Formula; Space group; System; Method; Remark; Result
CaAg2Se2; P-3m1, No. 164; on the lattice of SrAg2Se2; DFT-LDA; -; computed smallest direct gap 0.266 eV
In3AlNP3; Cm; -; DFT-LDA; doubtful: it includes the strain energy of another functional's geometry; formation energy -0.23 eV/atom
ZnScGaSeS2Te; P1, No. 1; -; MACE-MPA-0+D3(BJ) (machine-learned potential); -; "transverse speed of sound in a polycrystal 1.759 km/s; elastic Debye temperature 200.3 K"
Pb2CdSnSe4; P2/m, No. 10; -; MACE-MPA-0 (machine-learned potential); -; volume 27.8 Å³/atom
NaBiHf2O6; R3; +1% uniaxial strain along [11-20]; r2SCANh; -; computed smallest direct gap 4.429 eV
Cs4K2Rb2Se3S; Fmm2, No. 42; -; PET-MAD-S 1.6+D3(BJ) (machine-learned potential); -; bulk modulus 16 GPa
LiO; C2/m, No. 12; -3.6% uniaxial strain along [010]; DFT (PBEsol); -; "lowest optical phonon at the zone centre (negative if imaginary) 217.1 cm⁻¹; mean lattice thermal conductivity at 300 K 12.72 W/(m K); mean lattice thermal conductivity at 300 K with a single isotope of each element 12.83 W/(m K)"
ScPtAg2; P4/mmm, No. 123; at 10 GPa; AM05; -; "density of states within about 0.2 eV of the Fermi level 0.662 states/eV per atom; mean Fermi velocity 4.236 10⁵ m/s"
BaCdOSe; P63mc; +1.5% biaxial strain in the (0001) plane, other dimensions held; DFT (PBEsol); without LO-TO splitting; highest zone-center phonon frequency 489 cm-1
Hf3TiC2N2; P4mm, No. 99; -; HSE06 hybrid DFT; -; formation energy -1.43 eV/atom
Ga4In2As5Sb; P3m1, No. 156; -; PET-MAD-S 1.6 (machine-learned potential); without LO-TO splitting; highest zone-center phonon frequency 267 cm-1
Ru7Rh; P-6m2, No. 187; -; DFT (PBEsol); -; volume 13.3 Å³/atom
YPd; Cmcm; on the lattice of YNi; rev-vdW-DF2; doubtful: it relaxed to a cell whose proportions differ from the given one's by over 8%; "density of states within about 0.2 eV of the Fermi level 0.659 states/eV per atom; mean Fermi velocity 4.692 10⁵ m/s"
TaCrC; P3m1, No. 156; -; HSE06 hybrid DFT; -; elastic Debye temperature 528.8 K
Hg5S3SeTe; R3m; -; Stillinger-Weber (force field); -; volume 27.2 Å³/atom
SnGe3S2Se2; R3m; -; PET-OMat-S (machine-learned potential); -; lowest optical phonon at the zone centre (negative if imaginary) 41.77 cm⁻¹